Calculated properties

Formula  Case  Functional  Remark  Result
O_i in an m-HfO2(001) stack with TaN(001) electrodes on both sides  monoclinic HfO2 side of interface 1, 7.5 Å from the outer electrode plane, sheet density 7.5×10¹³ cm⁻²  LAK  one site in one model; the defect moves or rebonds away from this site; only one void was searched; not checked against measurements  formation energy at the metal gate Fermi level, chemical potential from O2 molecules -6.27 eV
interstitial O in a stack of amorphous SiO2 between TaN(001) electrodes with 4.0 more O per nm²  3.3 Å inside the electrode from interface 1, 8.0×10¹³ per cm²  LAK  one site in one model; not checked against measurements  formation energy at the metal gate Fermi level, chemical potential from O2 molecules -2.16 eV
H_i in an m-HfO2(001) stack with Ti3AlC(001) electrodes on both sides  monoclinic HfO2 side of interface 1, 8.5 Å from the outer electrode plane, sheet density 7.5×10¹³ cm⁻²  LAK  one site in one model; far spins add noise; only one void was searched; not checked against measurements  formation energy at the metal gate Fermi level, chemical potential from H2 molecules 0.55 eV
interstitial N in a stack of monoclinic HfO2(010) between W(110) electrodes  1.3 Å from the electrode's outer plane at interface 1, 9.4×10¹³ per cm²  HSE06  one site in one model; not checked against measurements  formation energy at the metal gate Fermi level, chemical potential from N2 molecules -2.78 eV